Simulation summary

VGaGe in Fdd2 was studied in DFT-r2SCAN, where its bulk modulus equals 106 GPa.